{"compound": "PbC4O4", "space_group": "I41/amd", "system": "neutral C vacancy (3-fold site), 36-atom cell", "method": "DFT (LDA)", "net magnetic moment of the simulation cell (spin only) [μ_B]": 2, "max. atomic spin moment ms [μ_B]": 1.294}
{"compound": "zinc-blende AlAs", "space_group": "F-43m", "system": "Sn substituting for Al, 12.5% Sn", "method": "MS2", "remark": "doubtful", "net magnetic moment of the simulation cell (spin only) [μ_B]": 0.000, "max. atomic spin moment ms [μ_B]": 0.000}
{"compound": "tetragonal RuAl2", "space_group": "I4/mmm, #139", "system": "manganese substitutional on aluminum, substitution level 1/32", "method": "DFT-PBEsol", "net magnetic moment of the simulation cell (spin only) [μ_B]": 3.932, "max. atomic spin moment ms [μ_B]": 3.394}
{"compound": "delafossite YCuO2", "space_group": "R-3m", "system": "Rh substituting for Cu, 25% Rh", "method": "DFT-r2SCAN", "net magnetic moment of the simulation cell (spin only) [μ_B]": 2}
{"compound": "orthorhombic copper metagermanate", "system": "magnesium substitutional on germanium, substitution level 1/6", "method": "r2SCAN+rVV10", "remark": "not the ground state", "net magnetic moment of the simulation cell (spin only) [μ_B]": 4, "max. atomic spin moment ms [μ_B]": 0.673}
{"compound": "rhombohedral silicon dioxide", "space_group": "R-3, #148", "system": "gallium substitutional on silicon, 16.7% Ga doping", "method": "PBEsol+SOC", "net magnetic moment of the simulation cell (spin only) [μ_B]": 1, "max. atomic spin moment ms [μ_B]": 0.339, "maximum absolute local orbital moment [μ_B]": 0.002}
{"compound": "Fe2AlGe", "space_group": "P4/mmm", "system": "neutral Fe-on-Al antisite, 32-atom cell", "method": "DFT-PBEsol", "remark": "doubtful", "net magnetic moment of the simulation cell (spin only) [μ_B]": 3.044}
{"compound": "tetragonal ScSi2TaO8", "space_group": "I-4, #82", "system": "neutral tantalum-on-silicon antisite (site 1 of 2), supercell size: 24 atoms", "method": "WC", "net magnetic moment of the simulation cell (spin only) [μ_B]": 1, "max. atomic spin moment ms [μ_B]": 0.351}
{"compound": "LiLa2FeO6", "space_group": "R-3", "system": "Ca substituting for La, 1 in 8", "method": "DFT-PBEsol", "remark": "not the ground state", "net magnetic moment of the simulation cell (spin only) [μ_B]": 13, "max. atomic spin moment ms [μ_B]": 2.203}
{"compound": "hexagonal ordered GaSe0.75S0.25", "space_group": "P-6m2, #187", "system": "cadmium substitutional on gallium (site 2 of 4), 3.12% Cd doping", "method": "PBEsol+D3(BJ)", "remark": "doubtful", "net magnetic moment of the simulation cell (spin only) [μ_B]": 0.072, "max. atomic spin moment ms [μ_B]": 0.007}
{"compound": "scheelite-type calcium molybdenum oxide", "space_group": "I41/a, #88", "system": "sodium substitutional on molybdenum, substitution level 1/4", "method": "r2SCAN+rVV10", "net magnetic moment of the simulation cell (spin only) [μ_B]": 5, "max. atomic spin moment ms [μ_B]": 1.129}
{"compound": "hexagonal Ba3Sb2P", "space_group": "P-62m, #189", "system": "neutral vacancy on the phosphorus sublattice, supercell size: 36 atoms", "method": "DFT (LDA)", "remark": "doubtful: the moment doesn't fit the electron count, so bands are partly filled on this k-mesh", "net magnetic moment of the simulation cell (spin only) [μ_B]": 0.718, "max. atomic spin moment ms [μ_B]": 0.015}